Computed values

[PBEsol on r2SCAN+rVV10 geometries] a free-standing (001) film of 4 cation layers cut from polar orthorhombic (Pca21) HfO2, polar axis c, 1×2 cell, with 1 × (O²⁻ added on the positive face and O²⁻ taken off on the negative face) per 52 Å² cell, faces named by its polarization as cut (remark: not checked against measurements; the film left that phase as it relaxed, and what it became depends on the search): surface excess energy per unit area relative to the parent crystal, averaged over both sides = 1.620 J/m², energy above the bulk monoclinic (P21/c) polymorph = 722.2 meV per cation, vacuum level step across the film (positive-polarization side minus negative-polarization side) = 0.28 eV